orthorhombic AuSi (gold silicide) [No. 71] by DFT-PBEsol (remark: without LO-TO splitting) -> highest optical phonon frequency at Γ 406 cm^-1